compound  space group  system  functional  remark  result
CdTe  F-43m  glide on (111) with slip vector 1/2[1-10], in the shuffle set  LDA on r2SCAN geometries  not checked against measurements  unstable stacking fault energy (also relaxed sideways) 408 mJ/m²
Sn  I41/amd  glide by [001] on the (010) slip plane  r²SCAN  not checked against measurements  unstable stacking fault energy (relaxed only along the normal) 275 mJ/m²; fraction of the slip at the energy's maximum (relaxed only along the normal) 0.5; greatest restoring stress (relaxed only along the normal) 2.77 GPa
Cu3Ge  Pmmn  glide by [010] on the (001) slip plane, between atomic planes 1.48 Å apart, axes b < c < a  RPBE on r2SCAN geometries  not checked against measurements  unstable stacking fault energy (relaxed only along the normal) 1011 mJ/m²
BN  F-43m  glide on (111) with slip vector 1/2[1-10], in the shuffle set  PBEsol on r2SCAN geometries  not checked against measurements  unstable stacking fault energy (relaxed only along the normal) 7115 mJ/m²
NbC  Fm-3m  glide on (111) with slip vector 1/6[-1-12]  LDA on r2SCAN geometries  not checked against measurements  unstable stacking fault energy (relaxed only along the normal) 1757 mJ/m²; fault energy after the whole slip (relaxed only along the normal) 823 mJ/m²
ZnSe  F-43m  glide on (111) with slip vector 1/2[1-10], in the shuffle set, with 2×10²⁰ free holes per cm³  r²SCAN  not checked against measurements  unstable stacking fault energy (also relaxed sideways) 753 mJ/m²; fraction of the slip at the energy's maximum (also relaxed sideways) 0.5
InN  P63mc  glide on (0001) with slip vector 1/3[2-1-10], in the shuffle set  HSE06 on r2SCAN geometries  not checked against measurements; the cell has little or no gap  unstable stacking fault energy (relaxed only along the normal) 1642 mJ/m²
BeSe  F-43m  glide on (001) with slip vector 1/2[110], between atomic planes 1.29 Å apart  HSE06 on r2SCAN geometries  not checked against measurements  unstable stacking fault energy (relaxed only along the normal) 2886 mJ/m²
NiAl  Pm-3m  glide by [001] on the (110) slip plane, under 3% tensile strain along the plane's normal, counting the work against that constant stress  PBEsol on r2SCAN geometries  not checked against measurements  unstable stacking fault energy (also relaxed sideways) 613 mJ/m²
GaAs  F-43m  glide on (111) with slip vector 1/2[1-10], in the shuffle set, with 10×10²⁰ free holes per cm³  r²SCAN  not checked against measurements  unstable stacking fault energy (also relaxed sideways) 1212 mJ/m²; fraction of the slip at the energy's maximum (also relaxed sideways) 0.5
CuZn  Pm-3m  glide by [001] on the (110) slip plane  r²SCAN  not checked against measurements  unstable stacking fault energy (relaxed only along the normal) 1022 mJ/m²; fraction of the slip at the energy's maximum (relaxed only along the normal) 0.5; greatest restoring stress (relaxed only along the normal) 11.19 GPa
Pb  Fm-3m  glide on (111) with slip vector 1/2[1-10]  LDA on r2SCAN geometries  not checked against measurements  unstable stacking fault energy (also relaxed sideways) 51.4 mJ/m²
HfSi2  Cmcm  glide by [001] on the (010) slip plane, between atomic planes 1.55 Å apart, axes c < a < b  LDA on r2SCAN geometries  not checked against measurements  unstable stacking fault energy (relaxed only along the normal) 2308 mJ/m²
GaN  P63mc  glide on (10-10) with slip vector 1/3[-12-10], between atomic planes 0.92 Å apart, between its closer planes  LDA on r2SCAN geometries  not checked against measurements  unstable stacking fault energy (also relaxed sideways) 2825 mJ/m²
ZrB2  P6/mmm  glide by [0001] on the (11-20) slip plane, between atomic planes 1.58 Å apart  r²SCAN  not checked against measurements  unstable stacking fault energy (also relaxed sideways) 3279 mJ/m²; fraction of the slip at the energy's maximum (also relaxed sideways) 0.39
SiC  P63mc  glide on (0001) with slip vector 1/3[2-1-10], in the shuffle set  HSE06 on r2SCAN geometries  not checked against measurements  unstable stacking fault energy (also relaxed sideways) 4040 mJ/m²
BAs  F-43m  glide on (111) with slip vector 1/6[11-2], in the glide set, beside an intrinsic fault, as in twinning  LDA on r2SCAN geometries  not checked against measurements  unstable stacking fault energy (relaxed only along the normal, relative to the perfect crystal) 2466 mJ/m²; fault energy after the whole slip (relaxed only along the normal, relative to the perfect crystal) 4.6 mJ/m²
InP  F-43m  glide on (111) with slip vector 1/2[1-10], in the shuffle set, under 3% tensile strain along the plane's normal, counting the work against that constant stress  LDA on r2SCAN geometries  not checked against measurements  unstable stacking fault energy (also relaxed sideways) 878 mJ/m²
CuAl2  I4/mcm  glide on (121) with slip vector 1/2[1-11], between atomic planes 1.17 Å apart  PBEsol on r2SCAN geometries  not checked against measurements  unstable stacking fault energy (relaxed only along the normal) 1018 mJ/m²
ZrC  Fm-3m  glide on (111) with slip vector 1/6[-1-12]  LDA on r2SCAN geometries  not checked against measurements; the energy rises all the way to the end  unstable stacking fault energy (relaxed only along the normal) 2862 mJ/m²
Cd  P63/mmc  glide on (10-10) with slip vector 1/3[-12-10]  LDA on r2SCAN geometries  not checked against measurements  unstable stacking fault energy (relaxed only along the normal) 430 mJ/m²
RuAl  Pm-3m  glide by [001] on the (110) slip plane, under 3% tensile strain along the plane's normal, counting the work against that constant stress  PBEsol on r2SCAN geometries  not checked against measurements  unstable stacking fault energy (relaxed only along the normal) 906 mJ/m²
CaF2  Fm-3m  glide on (001) with slip vector 1/2[110], between atomic planes 1.36 Å apart  PBEsol on r2SCAN geometries  not checked against measurements  unstable stacking fault energy (relaxed only along the normal) 1114 mJ/m²
Cu3Au  Pm-3m  slip by 1/2[1-10] on (111), between atomic planes 2.09 Å apart, under 3% compressive strain along the plane's normal, counting the work against that constant stress  PBEsol on r2SCAN geometries  not checked against measurements  unstable stacking fault energy (relaxed only along the normal) 725 mJ/m²; fault energy after the whole slip (relaxed only along the normal) 168 mJ/m²